crystal & symmetry & case & method & remark & result \\
\hline
V3Pd5 & Cmmm & - & DFT (PBEsol) & - & density of states within about 0.4 eV of the Fermi level 1.094 states/eV per atom \\
CaIrIn₄ & Pmma, #51 & (001) surface plane, 7.4 Å film & HSE06 hybrid DFT & doubtful: it includes the strain energy of another functional's geometry & surface energy 0.97 J/m² \\
lithium hexafluorostannate & P4₂/mnm, #136 & neutral F vacancy (site 1 of 2), 36-atom cell, from the pure elements & HSE06 hybrid DFT & doubtful: it includes the strain energy of another functional's geometry & defect formation energy 4.81 eV \\
rutile (titanium dioxide) & - & substitutional La on the Ti site, 12.5% La & r2SCAN meta-GGA & - & lattice constant a 4.878 Å; lattice constant c 3.060 Å; mean distance from the doped site to its 6 nearest neighbours 2.377 Å; change in volume per atom 15.79 % \\
Pt2Cu3Zn3 & Pmmm & neutral Zn vacancy (site 1 of 3), 32-atom cell & r2SCAN meta-GGA & - & density of states within about 0.4 eV of the Fermi level 0.261 states/eV per atom \\
SrMg₉Ag₂ & P6/mmm, #191 & substitutional Pb on the Ag site, 1 in 12 & PET-OMat-S (machine-learned potential) & - & substitution energy 0.37 eV \\
BaSnO3 & R-3c & - & MACE-MPA-0+D3(BJ) (machine-learned potential) & - & energy of formation -2.46 eV per atom \\
In₄GaAs₅ & R3m, #160 & - & PET-OMAD-S (machine-learned potential) & - & lowest optical phonon at the zone centre (negative if imaginary) 30.80 cm⁻¹ \\
AgCuAl₂S₄ & I-42m, #121 & substitutional In on the Al site, 1 in 8 & r2SCAN+rVV10 & - & substitution energy 1.30 eV \\
Ag₃Cu₂NiSn₂ & P-4m2, #115 & substitutional Au on the Ni site, 1 in 4 & DFT-LDA & doubtful: it includes the strain energy of another functional's geometry & substitution energy -0.30 eV \\
Mg₂CuTeO₆ & P1, #1 & neutral O vacancy (site 5 of 6), 30-atom cell & DFT (PBEsol) & - & net spin moment of the cell 3 μB; largest spin moment on one atom 0.632 μB \\
Cu2ZnSnSe4 & I-42m & O substituting for Se, 1 in 16 & MACE-MPA-0+D3(BJ) (machine-learned potential) & - & substitution energy -0.96 eV \\